First-principles data

According to LDA, γ-MoC in P-6m2 has a density of states within about 0.2 eV of the Fermi energy of 0.207 states/eV per atom and an average band velocity magnitude at EF of 5.840 10⁵ m/s. At the LDA level, CuAu-ordered InGaP2 in P-4m2 (+1% biaxial strain in the (001) plane) shows a calculated band gap Eg of 0.91 eV. Experiment gives unstrained Ga0.5In0.5P (alloy, F-43m) a band gap of 1.85 eV (direct).